compound  system  method  remark  lower limit of log10 of the uptake rate on Cu(111) over that on bare Al2O3 (150 °C)  lower limit of log10 of the uptake rate on Cu(111) over that on bare Al2O3 (250 °C)  lower limit of log10 of the uptake rate on Cu(111) over that on bare Al2O3 (350 °C)  upper limit of log10 of the uptake rate on Cu(111) over that on bare Al2O3 (150 °C)  upper limit of log10 of the uptake rate on Cu(111) over that on bare Al2O3 (250 °C)  upper limit of log10 of the uptake rate on Cu(111) over that on bare Al2O3 (350 °C)
bare Cu(111) versus bare amorphous Al2O3  initial uptake of HfCl4 after the inhibitor (dimethylamino)trimethylsilane (100 Pa; a full layer wherever it stays), precursor at 10 Pa  transition-state theory on optB88-vdW//r²SCAN+rVV10 (no better than guessing on published processes)  r2SCAN+rVV10 missed its lab check on sticking probabilities; first steps on ideal surfaces, not a film's selectivity; one patch of a glass that a learned potential made; the limits are for a further step that takes 1 s or no time; this approach missed its lab check on selectivity; uptake on bare Al2O3 may be too high  -8.1  -9.6  -10.6  0.0  0.0  3.7